DFT results

- Mn2Fe4CoPd5 (#25): r²SCAN (remark: not the ground state) net magnetization 2.02 μB per atom
- BaO (#136), substitutional Y impurity at the Ba site (YBa), 1/16 substitution: r²SCAN unit-cell edge length a 7.050 Å, unit-cell edge length c 4.295 Å, average distance from the impurity site to the 4 nearest atoms 2.170 Å, change in average atomic volume -1.445 %
- ordered Cd0.5Hg0.25Zn0.25Se (#38): GGA-PBEsol calculated gap between the highest occupied and lowest unoccupied levels 0.092 eV
- ScTiSnN (#186), neutral Ti-on-Sn antisite defect (TiSn), simulation box of 32 atoms: LAK electronic DOS in a window of about ±0.4 eV centered on the Fermi energy 0.500 states/eV per atom
- Rh2Pt7 (#162), (10-10) facet, 16.5-Å-thick slab: HSE calculated band gap 0.00 eV
- PtAl3 (#62), (1 1 0) facet, 7.6-Å-thick slab: HSE12s calculated band gap 0.00 eV
- ordered Ba0.5Ca1.5PdO3 (#5): r²SCAN (remark: doubtful: the cell and its end members may not have kept one structure) mixing energy relative to Ba2PdO3 and Ca2PdO3 in the Immm structure 44.56 meV per atom
- TiHf5NbC7 (#8), substitutional N impurity at the C site (NC) (site 2 of 7), 1/21 substitution: MACE-MPA-0 (machine-learned potential) substitution energy E_sub -2.03 eV
- AuIn2 (#157), substitutional Pt impurity at the Au site (PtAu) (site 1 of 2), 1/9 substitution: r²SCAN substitution energy E_sub -0.89 eV
- MgNi2O5 (#20), neutral Mg interstitial (Mg(i)), simulation box of 32 atoms: r2SCAN+rVV10 (remark: doubtful: the moment doesn't fit the electron count, so bands are partly filled on this k-mesh) calculated gap between the highest occupied and lowest unoccupied levels 0.000 eV
- ordered Rb0.5Na0.5PbSb (#8): GGA-PBEsol (remark: doubtful: the gap is so narrow that the bands may be crossed or inverted) calculated band gap 0.02 eV
- Ge5Si (#5), substitutional In impurity at the Ge site (InGe) (site 4 of 6), 1/40 substitution: r²SCAN unit-cell edge length a 8.377 Å, unit-cell edge length b 8.367 Å, unit-cell edge length c 7.056 Å, average distance from the impurity site to the 4 nearest atoms 2.653 Å, change in average atomic volume 0.940 %